Computed values

formula  symmetry  theory  highest zone-centre line's slope with pressure [cm⁻¹ per GPa]  highest zone-centre line's Grüneisen parameter  highest Raman-active line's slope with pressure [cm⁻¹ per GPa]  least Grüneisen parameter of a zone-centre line above 50 cm⁻¹  bulk modulus under hydrostatic pressure [GPa]  highest vibration at Γ, without the longitudinal shift [cm⁻¹]
hexagonal LiZnSb  P63mc  DFT-r2SCAN  5.74  1.12  8.49  0.54  51  262